Calculated properties

1. MnS2O6F2 [P-3], sheet, 1 layer: LDA+U+SOC conduction-band effective mass 0.66 m_e
2. Al2Ga4P3As3 [P-4m2, No. 115]: AM05 (remark: doubtful: it includes the strain energy of another functional's geometry) enthalpy of formation -0.39 eV atom⁻¹
3. Ag2BaSiSe2Te2 [C2, No. 5]: PBEsol (remark: without LO-TO splitting) top zone-centre optical mode 402 cm^-1
4. Al3Au2RhHf3 [P-62m, No. 189]: MS-B86bl (remark: doubtful: it includes the strain energy of another functional's geometry) enthalpy of formation -0.81 eV atom⁻¹
5. Au8PbTi23 [I-4m2, No. 119]: r²SCAN unit-cell edge length a 10.20 Å, lattice constant c 10.29 Å
6. IrCeSb [Pnma, No. 62], (010) surface, slab thickness = 6.8 Å: MS-B86bl valence band maximum below the vacuum level 3.40 eV
7. SnIn8Ca2 [Cmmm, No. 65], point defect Pb_In (site 3 of 3), sublattice concentration 1/24: HSE12s average DOS within approximately ±0.4 eV of the Fermi level 0.440 states/eV per atom
8. AlIr7 [Fm-3m, No. 225], point defect Zn_Al, sublattice concentration 1/4: LDA (remark: doubtful) average DOS within approximately ±0.4 eV of the Fermi level 0.814 states/eV per atom
9. Hf2ScB6 [P-31m, No. 162], point defect W_Hf, sublattice concentration 1/12: rSCAN average DOS within approximately ±0.4 eV of the Fermi level 0.129 states/eV per atom
10. Ag4Pt4ScY3 [Cm, No. 8]: PET-MAD-S 1.6 (machine-learned potential) enthalpy of formation -0.85 eV atom⁻¹
11. SnNbTa [I4mm, No. 107], (100) surface, slab thickness = 5.3 Å: HISS+SOC calculated bandgap 0.00 eV
12. AgAuTiMg [F-43m, No. 216], (110) surface, slab thickness = 11.4 Å: r²SCAN+rVV10 surface energy 1.53 J/m2
13. Ni3Ru3Mo2 [P-6m2, No. 187], point defect Pt_Ru, sublattice concentration 1/9: r²SCAN average DOS within approximately ±0.4 eV of the Fermi level 0.786 states/eV per atom
14. Tl2FrCl3 [I4/mmm, No. 139], point defect V_Fr^×, calculated in a cell of 30 atoms: r²SCAN calculated max. energy gap near EF 3.576 eV, calculated E_LUMO − E_HOMO 0.000 eV
15. SnGeS3 [P2_1/c, No. 14], point defect Bi_S (site 2 of 3), sublattice concentration 1/24: LDA net spin magnetic moment per cell 1 μB, largest single-site spin moment (m_max) 0.686 μB
16. YSc2InN4 [Imma]: r²SCAN unit-cell edge length a 6.552 Å, cell parameter along the b axis 6.594 Å, lattice constant c 9.315 Å
17. SnCaS2 [P4/nmm, No. 129]: MACE-MPA-0 (machine-learned potential) average volume per atom 24.4 Å³ per atom
18. PdSn4 [C2/m], Pt substituting for Pd, 1 in 6: PBEsol average DOS within approximately ±0.4 eV of the Fermi level 0.449 states/eV per atom
19. Pb2O3 [Pnma, No. 62], (001) surface, slab thickness = 11.7 Å: r²SCAN+rVV10 (remark: doubtful: the cells may differ in a second way, such as a distortion that only some of them made, so their differences needn't come from the stated change) E_vac − E_CBM 4.00 eV
20. HfSc5N4 [C2/m, No. 12]: r²SCAN unit-cell edge length a 13.91 Å, cell parameter along the b axis 3.211 Å, lattice constant c 6.457 Å, density ρ 5.437 g/cm3, mean distance to the closest neighbouring atom 2.220 Å, cell angle beta (conventional cell) 103.4 °
21. monoclinic Bi2Rh, (001) surface, slab thickness = 12.3 Å: r²SCAN mean distance to the closest neighbouring atom 2.671 Å, film thickness measured between the outermost atomic centers 10.51 Å, minimum nearest-neighbour distance 2.599 Å
22. YRh2Zn4 [P42/mnm], (100) surface, 3.7 Å film: r²SCAN average DOS within approximately ±0.2 eV of the Fermi level 0.358 states/eV per atom
23. SnHfCd2O6 [R3, No. 146], point defect Al_Sn, sublattice concentration 1/4: PBEsol substitutional energy -1.05 eV
24. Cd2Mg2S3Te [P3m1, No. 156]: PBEsol (remark: without LO-TO splitting) top zone-centre optical mode 342 cm^-1